Computed values

SevenNet-0 (machine-learned potential) run on AgAuPd2Sc4 [R-3m, #166], neutral Sc-on-Ag antisite (ScAg), pure-element reservoirs, 32-atom supercell finished: formation energy = 0.59 eV
LDA run on V2Se3 [P21/m, #11] finished: density of states within about 0.4 eV of the Fermi level = 0.768 states/eV per atom
vdW-DF-cx run on Ta4MoS3Se7 [Cm], N substituting for S (site 1 of 3), 1 in 9 (remark: doubtful: it includes the strain energy of another functional's geometry) finished: substitution energy = 1.44 eV
PBEsol run on ZrRhAg2 [I4/mmm], (100) surface, 5.7 Å film finished: surface energy = 2.04 J/m2
LDA run on Ag2MgSiS4 [I-42m, #121], (100)-oriented surface, 11.0 Å thick layer finished: theoretical smallest direct gap = 1.744 eV
PET-OMat-S (machine-learned potential) run on Cu2TaTi3 [P4/mmm, #123] finished: elastic constant C44 = 74.38 GPa, Poisson's ratio (Hill average) = 0.349, longitudinal speed of sound in a polycrystal = 4.880 km/s, transverse speed of sound in a polycrystal = 2.348 km/s, elastic Debye temperature = 314.2 K
vdW-DF2 run on AlNi6Ti5 [Immm, #71], (001)-oriented surface, 12.0 Å thick layer finished: work function = 4.23 eV
r²SCAN+rVV10 run on Zn4Cd4S7Se [P3m1, #156], In dopant on a Zn site (InZn) (site 3 of 4), on 1 of 12 sublattice sites (remark: doubtful: it includes the strain energy of another functional's geometry) finished: substitution energy = 1.36 eV